SrAg4Ge2(100) (#65), 6.6 Å thick layer
functional: HISS
vacuum work function: 3.93 eV

Ge2Te3, Al substituting for Ge (4-fold site) in a sheet, 25% Al
functional: r²SCAN
vacuum work function: 5.10 eV

TaPt, (110) film, about 9 Å thick ({11-22} on the underlying hexagonal axes)
functional: GGA-PBEsol
vacuum work function: 4.53 eV

Ti3MnPd4 (P4/mmm), (110) surface, 10.9 Å film
functional: WC
vacuum work function: 4.18 eV

Au2CuIn (I4/mmm), (100) surface, 8.3 Å film
functional: GGA-PBEsol
remark: doubtful
vacuum work function: 4.49 eV

BaPdInSn2, (100) slab, around 10 Å in thickness, indices relative to the ordered structure's axes, outermost In exchanged for Cd
functional: r²SCAN
vacuum work function: 3.55 eV

Ti3WNi2 (P4/mmm), (110) surface, 4.4 Å film
functional: GGA-PBEsol
vacuum work function: 4.24 eV

TiRu2Si(110) (#225), 18.9 Å thick layer
functional: GGA-PBEsol
vacuum work function: 4.44 eV

IrNi2Sb6 (P-31m), (10-10) surface, 11.5 Å film
functional: GGA-PBEsol
vacuum work function: 4.57 eV

Ti3AuAl2 (P4/mmm), (110) surface, 8.0 Å film
functional: vdW-DF3-opt1
vacuum work function: 4.29 eV

Zr2WTiTe8 (#12), 2D slab, 2L
functional: rVV10
vacuum work function: 4.88 eV

Sr2Pd2Bi3 (C2/m), (100) surface, 10.6 Å film
functional: WC
vacuum work function: 2.88 eV